Calculations on a MoSe₂/In2Se3-oct van der Waals heterostructure with HSE06 with r2SCAN's spin-orbit shift yield a theoretical energy gap of the bottom layer of 1.50 eV and a theoretical energy gap of the top layer of 1.79 eV.
With HSE06 with r2SCAN's spin-orbit shift, we obtain for YOI on Bi2Se3 a theoretical energy gap of the bottom layer of 0.915 eV and a theoretical energy gap of the top layer of 4.44 eV.
Calculations on an InOBr/HfSe₂ van der Waals heterostructure with HSE06 with r2SCAN's spin-orbit shift yield a theoretical energy gap of the bottom layer of 1.13 eV and a theoretical energy gap of the top layer of 3.65 eV.
With HSE06 with r2SCAN's spin-orbit shift, we obtain for a MgCl₂/BiITe van der Waals heterostructure a theoretical energy gap of the bottom layer of 1.17 eV and a theoretical energy gap of the top layer of 7.44 eV.
Calculations on a LaOCl/MoTeS van der Waals heterostructure with HSE06 with r2SCAN's spin-orbit shift yield a theoretical energy gap of the bottom layer of 1.49 eV and a theoretical energy gap of the top layer of 5.90 eV.
Calculations on a WSe₂/GaSe van der Waals heterostructure with HSE06 with r2SCAN's spin-orbit shift yield a theoretical energy gap of the bottom layer of 2.98 eV and a theoretical energy gap of the top layer of 1.72 eV.
With HSE06 with r2SCAN's spin-orbit shift, we obtain for WSi2N4 on HfSe3 a theoretical energy gap of the bottom layer of 1.05 eV and a theoretical energy gap of the top layer of 2.73 eV.
Calculations on a ZrSSe/ZrS₂ van der Waals heterostructure with HSE06 with r2SCAN's spin-orbit shift yield a theoretical energy gap of the bottom layer of 1.98 eV and a theoretical energy gap of the top layer of 1.38 eV.
With HSE06 with r2SCAN's spin-orbit shift, we obtain for a HfSSe/MoTeS van der Waals heterostructure a theoretical energy gap of the bottom layer of 1.49 eV and a theoretical energy gap of the top layer of 1.41 eV.
Calculations on MgI2 on SiH with HSE06 with r2SCAN's spin-orbit shift yield a theoretical energy gap of the bottom layer of 2.91 eV and a theoretical energy gap of the top layer of 4.25 eV.
Calculations on a Bi₂Te₂S/GaSe van der Waals heterostructure with HSE06 with r2SCAN's spin-orbit shift yield a theoretical energy gap of the bottom layer of 2.98 eV.
With HSE06 with r2SCAN's spin-orbit shift, we obtain for a Bi₂Te₂S/BiOBr van der Waals heterostructure a theoretical energy gap of the bottom layer of 3.08 eV.
Calculations on a BiTeI/HfSeS van der Waals heterostructure with HSE06 with r2SCAN's spin-orbit shift yield a theoretical energy gap of the bottom layer of 1.41 eV and a theoretical energy gap of the top layer of 1.17 eV.